formula; system; theory; remark; +1/0 CTL relative to the Si₀.₇₅Ge₀.₂₅ VBM [eV]
V_Ge center in the near-interface region of SiO₂-on-Si₀.₇₅Ge₀.₂₅(001) with Si₀.₇₅Ge₀.₂₅ strained in plane to Si; distance into Si₀.₇₅Ge₀.₂₅ from interface 1: 6.3 Å, first coordination shell of 1 Ge and 3 Si; DFT-r2SCAN; "one site in one model; one charge is only metastable; a nearby site is lower; a lower state of another sort isn't counted; the same calculation in HSE06 missed its lab check"; -0.20